NiVO3 in P-1, u: 9.0, double counting: following, kelvin: 600; PBEsol+DMFT at 600 K with U = 9 eV, paramagnetic; DMFT gap in the paramagnetic phase: 0.4 eV; largest dynamically screened local magnetic moment along a single axis in the paramagnetic phase (DMFT): 1.9 Bohr magnetons; highest DMFT-calculated instantaneous local moment along the quantization axis: 1.90 Bohr magnetons